First-principles data

| Crystal | Space group | Case | Functional | Remark | Result | measured |
|---|---|---|---|---|---|---|
| ThCr2Si2-type BaRh₂As₂ | - | - | GGA-PBEsol | - | density of states within about 0.4 eV of the Fermi energy 0.650 states/eV per atom | - |
| orthorhombic In₃P₂Sb(010) | No. 44 | 6.4 Å thin film | PBEsol+D3(BJ) | - | surface energy per unit area 0.95 J/m² | - |
| LuTaO4 | P2/c | - | GGA-PBE | - | ΔHf -3.29 eV atom⁻¹ | - |
| monoclinic ordered CsGeBr₁.₅I₁.₅ | No. 8 | neutral bromine vacancy (VBr) (next to 1 Ge), cell size N_atoms = 30 | r²SCAN+D3(BJ) | doubtful: the moment doesn't fit the electron count, so bands are partly filled on this k-mesh | total spin moment per cell 0.823 Bohr magnetons; largest atomic spin magnetic moment 0.091 Bohr magnetons | - |
| β-NaFeO2-type MgSiN₂(100) | - | 13.3 Å thin film | GGA-PBE | - | conduction band minimum below the vacuum level 2.59 eV | - |
| trigonal Pt₂NiCuAl₅ | No. 156 | - | GGA-PBE | - | density of states within about 0.2 eV of the Fermi energy 0.500 states/eV per atom | - |
| PdSi | - | (100) thin film, ~11 Å thick | GGA-PBE | - | a 3.466 angstrom; length of lattice vector b 6.200 angstrom; mean distance to the closest neighbouring atom 2.432 angstrom; thickness t measured between outermost atomic centres 10.15 angstrom | - |
| 2H-VS₂ | No. 194 | - | LDA | doubtful | mean atomic volume 15.9 Å³ per atom | - |
| zinc-blende AlP | F-43m | (110) surface, 9.7 Å film | SevenNet-l3i5+D3(BJ) (machine-learned potential) | - | surface energy per unit area 1.14 J/m² | - |
| Bi₄Sb₂Te₄S₅ | - | two-dimensional crystal | LAK | doubtful: it includes the strain energy of another functional's geometry | ΔHf -0.16 eV atom⁻¹ | - |
| tetragonal ZrO₂ | No. 137 | neutral oxygen vacancy (VO), in the zirconium-rich limit, using a cell of 24 atoms | GGA-PBEsol | - | energy of formation 0.69 eV | - |
| chalcopyrite CuInSe2 | I-42d | (110) surface, 6.2 Å film | PBE+D3 | - | conduction band minimum below the vacuum level 4.28 eV | CuInSe2 (I-42d): electron affinity 4.6 eV |
| Fe5Ni | Cmmm | - | GGA-PBE | - | wavenumber of the lowest-lying optical phonon at the Brillouin zone centre (negative if imaginary) 146.8 cm-1 | - |
| TiO₂(B) | No. 12 | (100) face, 11.5 Å thin film | r²SCAN | - | E_vac − E_VBM 7.82 eV | TiO2 (anatase, I41/amd): ionisation energy 7.3 eV (valence band maximum relative to vacuum) |
| trigonal Mg₃CdZn₂O₆ | No. 156 | neutral magnesium antisite on the zinc site (MgZn) (site 1 of 2), cell size N_atoms = 36 | HSE06 | - | computed largest spacing between adjacent energy levels near the Fermi level 2.330 eV; computed gap between the highest occupied and lowest unoccupied levels 2.330 eV | - |
| tetragonal SrPd₂BiP(110) | No. 107 | 6.6 Å thin film | r²SCAN+rVV10 | doubtful: it includes the strain energy of another functional's geometry | surface energy per unit area 0.86 J/m² | - |
| monoclinic TiNbCu₂ | No. 10 | - | PW91 | doubtful: it includes the strain energy of another functional's geometry | ΔHf 0.03 eV atom⁻¹ | - |
| hexagonal ordered Hf₀.₂₅Zr₀.₇₅ | No. 194 | tantalum-on-hafnium substitution (TaHf), substituted fraction x = 1/6 | GGA-PBEsol | - | density of states within about 0.4 eV of the Fermi energy 1.065 states/eV per atom | - |
| monoclinic ordered MoSe₀.₅S₁.₅ | No. 8 | two-dimensional crystal, 1-layer | LDA | - | conduction band minimum below the vacuum level 4.09 eV | - |
| 2H-TaS₂ | - | two-dimensional crystal, 1-layer | PBE+D3(BJ) | - | density of states within about 0.2 eV of the Fermi energy 0.748 states/eV per atom | - |
| trigonal Si₄Ge₂CSn | No. 156 | - | PET-MAD-S 1.6 (machine-learned potential) | - | G_Hill 42.84 GPa; Hill-averaged Young's modulus 109.9 GPa; elastic stiffness coefficient c11 126.3 GPa; elastic stiffness coefficient c12 55.58 GPa; elastic stiffness coefficient c13 51.82 GPa; elastic stiffness coefficient c33 201.1 GPa | - |
| trigonal ordered ZnCl₁.₅Br₀.₅ | No. 156 | - | PBEsol+D3(BJ) | - | computed bandgap 3.06 eV | - |
| Ga3Al2P3As2 | Cm | - | LDA | doubtful: it includes the strain energy of another functional's geometry | ΔHf -0.43 eV atom⁻¹ | - |
| rhombohedral ordered In₀.₅Ga₀.₅S | No. 160 | - | PBEsol+D3 | - | ΔHf -0.65 eV atom⁻¹ | - |